Simulation summary

| Compound | System | Theory | Remark | Preferred charge state for a Fermi level at the valence band top of amorphous InGaZn4O7 [e] | q at E_F = E_CBM of amorphous InGaZn4O7 [e] |
|---|---|---|---|---|---|
| N_O near the a-HfO2/a-InGaZn4O7 interface | at a depth of 0.2 Å in amorphous InGaZn4O7 from interface 2, with 2 Hf and 1 Zn nearest neighbors | TASK | one site in one model; shallow levels aren't counted; includes a wider rearrangement of the stack; a more oxidized form may be more stable | 5 | -1 |
| O_i point defect near the interface of a-Al2O3 on a-InGaZn4O7 | a-InGaZn4O7 side, 5.7 Å from interface 1, nearest neighbors 1 Ga and 2 Zn (q = +1), 3 Ga (q = -2) | HISS | one site in one model; shallow levels aren't counted; includes a wider rearrangement of the stack; the defect moves or rebonds away from this site; its depth differs with its charge | 1 | -2 |